Calculations on RuO4 adsorbed on a bare CoSi2(111) slab with a Si-Co-Si surface trilayer (0.91 intact molecules per nm²) with rev-vdW-DF2 (remark: partly dissociated, with a bond stretched by over 18%; at best metastable, as a reacted form is lower in r2SCAN+rVV10; a bond of the surface opens) yield a min. d(Ru–Co), adsorbate Ru to surface Co of 2.38 Å.